Simulation summary

According to LAK + Boltzmann transport with a constant mean free path, NaBi (P4/mmm) (r2SCAN structure) (remark: not checked against measurements; without dispersion, so weakly bound layers or chains may lie too far apart; the lattice has imaginary phonons at 295 K in one or more functionals) has a transverse orbital magnetoresistance Δρ/ρ (averaged over three axes, with field times mean free path at 100 T nm) of 1.5 %, a transverse orbital magnetoresistance Δρ/ρ (averaged over three axes, with field times mean free path at 1000 T nm) of 31 %, a longitudinal orbital magnetoresistance Δρ/ρ (averaged over three axes, with field times mean free path at 100 T nm) of 0.36 % and a longitudinal orbital magnetoresistance Δρ/ρ (averaged over three axes, with field times mean free path at 1000 T nm) of 6.4 %. According to r2SCAN + Boltzmann transport with a constant mean free path, YCu (Pm-3m) (r2SCAN structure) (remark: not checked against measurements) has a transverse orbital magnetoresistance Δρ/ρ (averaged over three axes, with field times mean free path at 100 T nm) of 0.33 %, a transverse orbital magnetoresistance Δρ/ρ (averaged over three axes, with field times mean free path at 1000 T nm) of 16 %, a longitudinal orbital magnetoresistance Δρ/ρ (averaged over three axes, with field times mean free path at 100 T nm) of 0.062 % and a longitudinal orbital magnetoresistance Δρ/ρ (averaged over three axes, with field times mean free path at 1000 T nm) of 1.6 %. According to PBEsol + Boltzmann transport with a constant mean free path, Ru2La5 (C2/c) (structure optimized with r2SCAN, axes chosen so that a > c > b) (remark: not checked against measurements) has a transverse orbital magnetoresistance Δρ/ρ (averaged over three axes, with field times mean free path at 100 T nm) of 6.4 %, a transverse orbital magnetoresistance Δρ/ρ (averaged over three axes, with field times mean free path at 1000 T nm) of 120 %, a longitudinal orbital magnetoresistance Δρ/ρ (averaged over three axes, with field times mean free path at 100 T nm) of 3.4 % and a longitudinal orbital magnetoresistance Δρ/ρ (averaged over three axes, with field times mean free path at 1000 T nm) of 46 %. According to r2SCAN + Boltzmann transport with a constant mean free path, PdMg2Sr (Cmcm) (r²SCAN geometry, a < c < b setting) (remark: not checked against measurements) has a transverse orbital magnetoresistance Δρ/ρ (averaged over three axes, with field times mean free path at 100 T nm) of 3.4 %, a transverse orbital magnetoresistance Δρ/ρ (averaged over three axes, with field times mean free path at 1000 T nm) of 68 %, a longitudinal orbital magnetoresistance Δρ/ρ (averaged over three axes, with field times mean free path at 100 T nm) of 1.3 % and a longitudinal orbital magnetoresistance Δρ/ρ (averaged over three axes, with field times mean free path at 1000 T nm) of 19 %. According to HSE06 + Boltzmann transport with a constant mean free path, PdYGe (Imm2) (r²SCAN geometry, a < c < b setting) (remark: not checked against measurements) has a transverse orbital magnetoresistance Δρ/ρ (averaged over three axes, with field times mean free path at 100 T nm) of 3.5 %, a transverse orbital magnetoresistance Δρ/ρ (averaged over three axes, with field times mean free path at 1000 T nm) of 93 %, a longitudinal orbital magnetoresistance Δρ/ρ (averaged over three axes, with field times mean free path at 100 T nm) of 1.2 % and a longitudinal orbital magnetoresistance Δρ/ρ (averaged over three axes, with field times mean free path at 1000 T nm) of 21 %. At the r2SCAN + Boltzmann transport with a constant mean free path level, distrontium nitride (R-3m) (crystal structure from r2SCAN) (remark: not checked against measurements; without dispersion, so weakly bound layers or chains may lie too far apart) shows a transverse orbital magnetoresistance Δρ/ρ (averaged over three axes, with field times mean free path at 100 T nm) of 0.20 %, a transverse orbital magnetoresistance Δρ/ρ (averaged over three axes, with field times mean free path at 1000 T nm) of 15 %, a longitudinal orbital magnetoresistance Δρ/ρ (averaged over three axes, with field times mean free path at 100 T nm) of 0.16 % and a longitudinal orbital magnetoresistance Δρ/ρ (averaged over three axes, with field times mean free path at 1000 T nm) of 14 %. At the r2SCAN+SOC + Boltzmann transport with a constant mean free path level, BiCu (Pmma) (r2SCAN-relaxed structure, b < a < c) (remark: not checked against measurements; without dispersion, so weakly bound layers or chains may lie too far apart) shows a transverse orbital magnetoresistance Δρ/ρ (averaged over three axes, with field times mean free path at 100 T nm) of 2.3 %, a transverse orbital magnetoresistance Δρ/ρ (averaged over three axes, with field times mean free path at 1000 T nm) of 56 %, a longitudinal orbital magnetoresistance Δρ/ρ (averaged over three axes, with field times mean free path at 100 T nm) of 1.3 % and a longitudinal orbital magnetoresistance Δρ/ρ (averaged over three axes, with field times mean free path at 1000 T nm) of 21 %. At the PBEsol + Boltzmann transport with a constant mean free path level, Bi5ZnK6 (Pmmn) (r²SCAN geometry, a < c < b setting) (remark: not checked against measurements; without dispersion, so weakly bound layers or chains may lie too far apart; its Fermi surface is small, so slight doping could change this greatly) shows a transverse orbital magnetoresistance Δρ/ρ (averaged over three axes, with field times mean free path at 100 T nm) of 2.2 %, a transverse orbital magnetoresistance Δρ/ρ (averaged over three axes, with field times mean free path at 1000 T nm) of 120 %, a longitudinal orbital magnetoresistance Δρ/ρ (averaged over three axes, with field times mean free path at 100 T nm) of 1.7 % and a longitudinal orbital magnetoresistance Δρ/ρ (averaged over three axes, with field times mean free path at 1000 T nm) of 54 %.